Calculated properties

Crystal & Symmetry & Method & Result \\
\hline
Mg2In12Sn5 & C2/m & r2SCAN meta-GGA & hull distance 92 meV/atom \\
KMo$_2$O$_2$Cl$_7$ & C2/c & r2SCAN+U+rVV10 & hull distance 7 meV/atom \\
Ba$_4$AgSbI$_2$ & P2/m & r2SCAN+rVV10 & hull distance 64 meV/atom; cohesion energy 3.47 eV per atom; DOS(E$_F$) 0.54 per eV per atom; band value of the electronic specific heat coefficient 10.16 mJ/(mol K²); calculated density 4.94 g/cc; E$_{form}$ (SOC) -1.240 eV per atom \\
CaCrIn5 & P4/mmm & r2SCAN meta-GGA & hull distance 40 meV/atom \\